Within HSE06 hybrid DFT, Co2HTeO6 (#1) is found to have a size of the largest magnetic moment inside any cobalt atomic sphere of 2.54 μ_B.

CsScVBr6 (P312) was studied in HSE06 hybrid DFT, where its size of the largest magnetic moment inside any vanadium atomic sphere equals 2.59 μ_B.

PtZnSr2O6 (#12) was studied in HSE06 hybrid DFT, where its size of the largest magnetic moment inside any platinum atomic sphere equals 0.66 μ_B and its size of the largest magnetic moment inside any oxygen atomic sphere equals 0.18 μ_B.

Rh3NiNa3O8 (#166) was studied in HSE06 hybrid DFT, where its size of the largest magnetic moment inside any nickel atomic sphere equals 1.56 μ_B and its size of the largest magnetic moment inside any rhodium atomic sphere equals 0.32 μ_B.

Ta2MnZnO8 (#5) was studied in HSE06 hybrid DFT, where its size of the largest magnetic moment inside any manganese atomic sphere equals 2.58 μ_B.

Within HSE06 hybrid DFT, Ce3ON2 (Immm) is found to have a size of the largest magnetic moment inside any cerium atomic sphere of 0.91 μ_B.

Within HSE06 hybrid DFT, Al2Mn3Si3O12 garnet is found to have a size of the largest magnetic moment inside any manganese atomic sphere of 4.36 μ_B.

Within HSE06 hybrid DFT, SnPaN (#129) is found to have a size of the largest magnetic moment inside any protactinium atomic sphere of 0.36 μ_B.

Within HSE06 hybrid DFT, FeLuSr2O6 (#225) is found to have a size of the largest magnetic moment inside any iron atomic sphere of 2.70 μ_B.

Within HSE06 hybrid DFT, VBe2RbF8 (#148) is found to have a size of the largest magnetic moment inside any vanadium atomic sphere of 1.56 μ_B.

Co2Fe3Ti(PO4)6 (R3) was studied in HSE06 hybrid DFT, where its size of the largest magnetic moment inside any iron atomic sphere equals 4.03 μ_B and its size of the largest magnetic moment inside any cobalt atomic sphere equals 3.16 μ_B.

Within HSE06 hybrid DFT, MnCaNa2Br6 (#146) is found to have a size of the largest magnetic moment inside any manganese atomic sphere of 4.57 μ_B.

MoWNa2O6 (#14) was studied in HSE06 hybrid DFT, where its size of the largest magnetic moment inside any molybdenum atomic sphere equals 0.98 μ_B.

Within HSE06 hybrid DFT, Ag6MnCl12 (R-3) is found to have a size of the largest magnetic moment inside any manganese atomic sphere of 4.16 μ_B, a size of the largest magnetic moment inside any silver atomic sphere of 0.25 μ_B and a size of the largest magnetic moment inside any chlorine atomic sphere of 0.19 μ_B.

Mn3MgLa4O12 (#2) was studied in HSE06 hybrid DFT, where its size of the largest magnetic moment inside any manganese atomic sphere equals 3.25 μ_B.

Within HSE06 hybrid DFT, CaCo2(P2O7)2 (P1) is found to have a size of the largest magnetic moment inside any cobalt atomic sphere of 3.15 μ_B and a size of the largest magnetic moment inside any oxygen atomic sphere of 0.13 μ_B.